Calculations on Co-for-Ti substitution at the (131) twin interface in TiSi2 with the C54 structure (substituting for Ti 3.2 Å from the boundary plane, one solute atom per 0.73 nm², with a the shortest axis and c the longest) with r2SCAN (remark: not checked against measurements) yield a segregation energy E_seg (zero: solute substituting in bulk TiSi2, negative: bound) of 0.17 eV.

Calculations on Cl substituting for Ti at the coincidence interface of C54 TiSi2(001) with N-terminated TiN(111) (substituting for Ti 1.7 Å from the interface plane, one solute atom per 1.38 nm², matched at 7:19 surface cells, rotated by 4.2°, TiN strained by -3.1% and -3.6%, with a the shortest axis and c the longest) with r2SCAN (remark: not checked against measurements; an idealized interface, with no sites tried inside the TiN; the solute relaxes over 1 Å off that site) yield a segregation energy E_seg (zero: solute substituting in bulk TiSi2, negative: bound) of -2.66 eV.